Relaxed structures from a DFT study of Be on Ga's site next to interstitial Li in Ga2O3 (C2/m)

They can include metastable forms and reference structures, such as a clean host or a free molecule. Learned potentials proposed many of the starting structures, and made any amorphous part.

A periodic cell (BeGa67LiO102, charge +1, net moment 1 μB), relaxed in HSEsol:
171
Lattice="-3.3306 -4.5281 -11.1936 -1.3762 -12.0749 5.5968 -10.7897 6.0374 -5.5968" pbc="T T T"
Ga -13.308 -1.462 -15.108
Ga -13.447 1.506 -15.139
O -12.962 1.512 -13.38
O -12.91 -4.546 -13.346
O -12.91 -1.496 -13.345
Ga -10.1 -3.017 -12.852
Ga -10.133 -0.008 -12.849
O -9.119 -4.529 -12.562
O -9.125 -1.503 -12.562
Ga -13.3 -6.052 -12.211
Ga -13.27 -3.023 -12.211
Ga -13.299 0.009 -12.21
O -11.426 -6.058 -11.537
O -5.362 -4.553 -11.54
O -11.412 -3.028 -11.538
O -11.436 0.001 -11.53
O -13.484 -7.553 -10.83
O -7.388 -6.093 -10.828
O -13.463 -4.536 -10.83
O -7.393 -3.035 -10.841
O -13.464 -1.515 -10.829
Ga -11.608 -10.565 -10.174
Ga -11.604 -7.55 -10.165
Ga -5.535 -3.028 -10.151
Ga -11.588 -1.52 -10.151
Ga -5.532 -6.053 -10.143
Ga -11.585 -4.543 -10.144
Ga -11.611 1.505 -10.147
O -9.72 -10.426 -9.795
O -9.718 -7.688 -9.79
O -3.626 -6.069 -9.809
O -9.689 -4.601 -9.833
O -9.695 -1.539 -9.825
O -9.715 1.5 -9.807
Ga -8.75 -6.161 -9.552
Ga -8.725 -0.018 -9.55
Ga -8.726 -3.072 -9.55
Be -9.464 -9.058 -9.115
O -11.952 -12.072 -9.018
O -11.895 -9.059 -8.982
Li -7.146 -9.054 -8.971
O -5.839 -7.653 -9.009
O -11.951 -6.049 -9.005
O -5.869 -4.555 -9.001
O -11.929 -3.029 -9.002
O -5.871 -1.514 -9.012
O -11.946 -0.008 -9.001
O -11.965 3.017 -8.999
O -8.522 -9.057 -7.857
O -8.271 -12.036 -7.796
O -8.276 -6.075 -7.789
O -8.259 -3.041 -7.787
O -8.257 -0.007 -7.79
Ga -5.4 -1.511 -7.253
Ga -11.449 -0.004 -7.262
Ga -11.459 3.019 -7.263
Ga -5.409 -13.583 -7.241
Ga -5.355 -10.564 -7.223
Ga -11.541 -9.057 -7.194
Ga -5.356 -7.55 -7.22
Ga -11.512 -6.031 -7.241
Ga -5.413 -4.533 -7.238
Ga -11.482 -3.019 -7.238
O -4.406 -12.079 -6.968
O -4.368 -9.057 -6.959
O -4.405 -6.035 -6.967
O -10.508 -4.534 -6.951
O -4.427 -3.027 -6.962
O -10.551 -10.57 -6.924
O -10.553 -7.544 -6.919
O -10.492 -1.513 -6.942
O -10.491 1.511 -6.93
O -10.507 4.531 -6.943
Ga -8.606 -13.565 -6.653
Ga -8.653 -10.564 -6.625
Ga -8.653 -7.55 -6.621
Ga -8.611 -4.547 -6.646
Ga -2.541 -3.019 -6.631
Ga -8.585 -1.523 -6.643
Ga -8.578 1.508 -6.643
O -6.741 -13.574 -5.957
O -6.744 -10.533 -6
O -6.745 -7.583 -5.998
O -6.718 -1.52 -5.956
O -6.706 1.519 -5.967
O -12.852 -9.056 -5.92
O -12.832 -6.026 -5.942
O -6.74 -4.546 -5.949
O -8.725 -0.01 -5.258
O -8.727 3.038 -5.258
O -8.772 -12.069 -5.249
O -8.784 -9.058 -5.25
O -8.778 -6.047 -5.239
O -2.698 -4.535 -5.238
O -8.773 -3.02 -5.238
O -2.698 -1.501 -5.242
Ga -6.902 -12.08 -4.567
Ga -6.892 -9.058 -4.584
Ga -6.908 -6.032 -4.556
Ga -6.906 -3.018 -4.55
Ga -6.863 0.008 -4.577
Ga -6.857 3.032 -4.577
Ga -12.998 -7.538 -4.548
O -5.004 -12.071 -4.25
O -5.017 -15.098 -4.234
O -4.994 -9.06 -4.248
O -11.102 -7.552 -4.219
O -5.005 -6.047 -4.246
O -11.097 -4.524 -4.235
O -5.006 -3.004 -4.229
O -11.08 -1.477 -4.218
O -4.983 0.036 -4.234
O -10.89 1.51 -4.192
Ga -4.011 -7.552 -3.954
Ga -10.116 -6.038 -3.952
Ga -4.036 -4.525 -3.958
Ga -10.111 -3.016 -3.952
Ga -4.022 -1.488 -3.951
Ga -4.029 -13.586 -3.947
Ga -4.007 -10.568 -3.947
Ga -10.106 -9.061 -3.948
Ga -9.976 -0.046 -3.916
O -7.236 -10.565 -3.433
O -7.241 -7.552 -3.433
O -7.233 -4.527 -3.398
O -7.244 -1.493 -3.417
O -7.227 1.522 -3.424
O -3.555 -13.59 -2.188
O -3.547 -10.564 -2.186
O -9.633 -9.053 -2.191
O -3.537 -7.549 -2.192
O -9.65 -6.038 -2.192
O -3.56 -4.525 -2.198
O -9.645 -3.018 -2.19
O -3.543 -1.497 -2.188
O -3.549 1.526 -2.188
Ga -6.763 -10.562 -1.672
Ga -6.781 -7.548 -1.672
Ga -6.79 -1.5 -1.655
Ga -6.788 -4.526 -1.624
O -5.79 -12.076 -1.375
O -5.784 -9.049 -1.38
O -5.801 -6.04 -1.366
O -11.89 -4.527 -1.359
O -5.807 -3.009 -1.359
Ga -3.916 -6.054 -1.078
Ga -3.922 -2.993 -1.077
Ga -3.901 -12.074 -1.038
Ga -3.895 -9.056 -1.034
Ga -9.975 -7.542 -1.042
Ga -9.993 -4.529 -1.043
Ga -3.9 0.014 -1.036
O -8.093 -7.527 -0.367
O -8.138 -4.53 -0.363
O -2.025 -9.024 -0.348
O -2.001 -5.981 -0.348
O -2.007 -3.073 -0.345
O -4.07 -4.526 0.286
O -4.062 -10.537 0.354
O -4.053 -7.487 0.36
O -10.158 -6.038 0.363
Ga -2.2 -10.554 1.044
Ga -2.194 -7.53 1.046
Ga -1.856 -4.528 0.952
O -6.35 -8.982 1.352
Ga -5.388 -10.509 1.648
Ga -5.414 -7.42 1.636
O -2.548 -12.065 2.195
O -2.535 -9.027 2.19
O -2.507 -5.931 2.182
Ga -2.082 -12.075 3.954

A periodic cell (BeGa67LiO102), relaxed in HSEsol:
171
Lattice="-3.3306 -4.5281 -11.1936 -1.3762 -12.0749 5.5968 -10.7897 6.0374 -5.5968" pbc="T T T"
Ga -13.379 -1.49 -15.132
Ga -13.434 1.514 -15.135
O -12.944 -4.532 -13.369
O -12.948 -1.506 -13.366
O -12.967 1.516 -13.374
Ga -10.131 -0.008 -12.854
Ga -10.103 -3.02 -12.848
O -9.124 -4.528 -12.552
O -9.129 -1.505 -12.56
Ga -13.3 -6.043 -12.223
Ga -13.288 -3.02 -12.216
Ga -13.305 0.005 -12.218
O -11.433 -6.048 -11.542
O -5.358 -4.532 -11.542
O -11.423 -3.026 -11.544
O -11.44 -0.005 -11.545
O -13.489 -7.543 -10.835
O -7.39 -6.074 -10.812
O -13.467 -4.531 -10.832
O -7.394 -3.033 -10.84
O -13.47 -1.512 -10.824
Ga -11.62 -10.56 -10.162
Ga -11.62 -7.553 -10.155
Ga -5.529 -3.027 -10.155
Ga -11.591 -1.523 -10.159
Ga -11.607 1.505 -10.156
Ga -5.521 -6.054 -10.143
Ga -11.592 -4.544 -10.147
O -9.754 -10.44 -9.776
O -9.754 -7.676 -9.772
O -3.62 -6.044 -9.81
O -9.697 -4.601 -9.827
O -9.693 -1.546 -9.83
O -9.707 1.495 -9.821
Ga -8.755 -6.166 -9.553
Ga -8.724 -0.024 -9.551
Ga -8.724 -3.078 -9.549
Be -9.374 -9.059 -9.196
O -11.97 -12.076 -9.015
O -11.979 -9.057 -8.986
Li -7.129 -9.055 -8.99
O -5.847 -7.617 -9.001
O -11.972 -6.042 -9.001
O -5.861 -4.543 -9.002
O -11.935 -3.03 -9.002
O -5.866 -1.509 -9.013
O -11.927 -0.012 -9.017
O -11.943 3.019 -9.013
O -8.506 -9.059 -7.876
O -8.284 -12.046 -7.794
O -8.282 -6.074 -7.789
O -8.247 -3.048 -7.789
O -8.251 -0.011 -7.79
Ga -5.403 -1.507 -7.251
Ga -11.43 -0.021 -7.276
Ga -11.436 3.033 -7.276
Ga -5.404 -13.583 -7.242
Ga -5.359 -10.567 -7.237
Ga -11.538 -9.057 -7.22
Ga -5.36 -7.546 -7.233
Ga -11.513 -6.033 -7.243
Ga -5.411 -4.53 -7.239
Ga -11.486 -3.025 -7.237
O -4.406 -12.081 -6.957
O -4.408 -6.03 -6.959
O -10.507 -4.538 -6.952
O -4.428 -3.02 -6.961
O -10.469 -1.534 -6.964
O -10.481 1.507 -6.965
O -10.478 4.546 -6.968
O -10.552 -10.568 -6.931
O -4.385 -9.057 -6.94
O -10.553 -7.546 -6.925
Ga -8.609 -13.575 -6.651
Ga -8.65 -10.563 -6.639
Ga -8.649 -7.557 -6.635
Ga -8.608 -4.55 -6.645
Ga -2.542 -3.014 -6.623
Ga -8.581 -1.529 -6.642
Ga -8.585 1.505 -6.64
O -6.739 -13.574 -5.959
O -6.744 -10.537 -5.999
O -6.747 -7.582 -5.997
O -6.723 -1.516 -5.954
O -6.716 1.515 -5.963
O -12.846 -9.053 -5.933
O -12.833 -6.028 -5.942
O -6.738 -4.547 -5.949
O -8.782 -9.059 -5.259
O -8.75 3.025 -5.253
O -8.773 -12.072 -5.249
O -8.774 -6.048 -5.24
O -2.694 -4.532 -5.238
O -8.764 -3.028 -5.237
O -2.703 -1.5 -5.23
O -8.745 -0.006 -5.249
Ga -6.901 -12.074 -4.572
Ga -6.887 -9.053 -4.588
Ga -12.993 -7.537 -4.555
Ga -6.904 -6.033 -4.554
Ga -6.877 0.002 -4.565
Ga -6.877 3.03 -4.571
Ga -6.9 -3.024 -4.543
O -5.006 -6.042 -4.251
O -5.008 -15.09 -4.233
O -5.005 -12.063 -4.244
O -4.993 -9.049 -4.235
O -11.093 -7.552 -4.226
O -11.09 -4.527 -4.233
O -5.005 -3.009 -4.239
O -11.076 -1.499 -4.218
O -4.989 0.025 -4.228
O -11.005 1.511 -4.237
Ga -10.103 -9.064 -3.954
Ga -10.109 -6.04 -3.95
Ga -10.1 -3.02 -3.95
Ga -4.025 -13.577 -3.943
Ga -4.008 -10.559 -3.943
Ga -4.007 -7.538 -3.927
Ga -4.029 -4.525 -3.947
Ga -4.021 -1.498 -3.922
Ga -10.049 -0.015 -3.94
O -7.238 -10.559 -3.433
O -7.24 -7.552 -3.428
O -7.23 -4.53 -3.39
O -7.237 -1.501 -3.409
O -7.228 1.518 -3.419
O -3.569 -13.578 -2.178
O -3.556 -10.554 -2.18
O -9.627 -9.058 -2.196
O -3.559 -7.52 -2.164
O -9.631 -6.034 -2.195
O -3.536 -4.526 -2.207
O -9.638 -3.018 -2.189
O -3.565 -1.526 -2.16
O -3.559 1.516 -2.187
Ga -6.774 -10.557 -1.67
Ga -6.774 -7.54 -1.665
Ga -6.779 -4.527 -1.61
Ga -6.775 -1.511 -1.647
O -5.8 -12.069 -1.37
O -5.794 -9.05 -1.37
O -11.882 -4.526 -1.361
O -5.799 -6.038 -1.349
O -5.801 -3.016 -1.341
Ga -3.911 -12.063 -1.028
Ga -3.9 -9.032 -1.03
Ga -9.966 -7.542 -1.045
Ga -3.904 -5.988 -0.989
Ga -9.988 -4.528 -1.044
Ga -3.905 -3.062 -0.987
Ga -3.898 -0.01 -1.032
O -8.1 -7.535 -0.365
O -1.942 -6.077 -0.372
O -8.141 -4.527 -0.357
O -1.945 -2.977 -0.37
O -2.025 -9.045 -0.348
O -3.925 -4.528 0.323
O -4.07 -10.541 0.359
O -4.06 -7.508 0.377
O -10.157 -6.038 0.355
Ga -2.018 -4.527 0.833
Ga -2.199 -10.554 1.043
Ga -2.188 -7.529 1.046
O -6.365 -8.988 1.359
Ga -5.4 -10.516 1.649
Ga -5.425 -7.422 1.636
O -2.543 -12.067 2.194
O -2.53 -9.037 2.191
O -2.516 -5.968 2.19
Ga -2.078 -12.073 3.955
